First-principles data

Within r²SCAN+rVV10, the band of the symmetric Ru-C stretch of CH bonded to two C and Ru (mixed with the skeletal bend at Ru bonded to seven C and O; one mode per cell) at the reacting site before the step O-Ru(C5H5)(CO)2* + H2O → O-Ru(OH)(CO)2* + CpH (earlier: RuCpEt(CO)2 binds at O-H and loses Et as C2H6) on OH-terminated α-cristobalite SiO2(101) with 4.9 single Si-OH groups per nm² (1.6 nm² supercell) (remark: such values missed their lab check in r2SCAN+rVV10; less sure, as it couples to atoms that were held) is found to have a harmonic frequency of 310 cm⁻¹ and a harmonic freq. (deuterated, H → D) of 295 cm⁻¹.